DFT results

| Compound | Space group | System | Theory | Remark | Highest Γ-point phonon frequency [cm-1] |
|---|---|---|---|---|---|
| SrZn5 | P6/mmm | - | vdW-DF2 | without LO-TO splitting | 168 |
| ordered In0.8Al0.2Sb0.6P0.4 | Cm | biaxial ε∥ = -0.5%, (001) plane | PET-OMAD-S (machine-learned potential) | without LO-TO splitting | 403 |
| ordered PbCdS1.5Se0.5 | R-3m | +1.2% shear, axes [1-100] and [0001] | HSE06 | without LO-TO splitting | 251 |
| La3SnO | Pm-3m | -0.8% biaxial strain in the (001) plane | SevenNet-0 (machine-learned potential) | without LO-TO splitting | 165 |
| AlGaN2 | R3m | +1.6% biaxial strain in the (0001) plane, other dimensions held | r²SCAN | without LO-TO splitting | 780 |
| ordered Mo0.5W0.5Ge2 | Cmmm | P = 6 GPa | PBEsol | without LO-TO splitting | 283 |
| Ca3Ga2As4 | C2/c | - | MACE-MPA-0 (machine-learned potential) | without LO-TO splitting | 241 |
| BaNiRhP2 | I-4m2 | - | r²SCAN | without LO-TO splitting | 364 |
| In5N3As2 | C2 | - | r²SCAN | without LO-TO splitting | 514 |
| Rb2InBiI6 | R3 | P = 4 GPa | HSE06 | without LO-TO splitting | 138 |
| ordered Sn1.5Si1.5Pb | P3m1 | biaxial ε∥ = -0.5%, (10-10) plane | PET-MAD-S 1.6+D3(BJ) (machine-learned potential) | without LO-TO splitting | 336 |
| TiW3B4 | Pmm2 | - | PBEsol | without LO-TO splitting | 682 |